We ran GW (G0W0@PBE) on Zn₂SSe (P4̄m2, tetragonal) (biaxially strained by +3% in the (001) plane) and found that its calculated bandgap is 2.47 eV.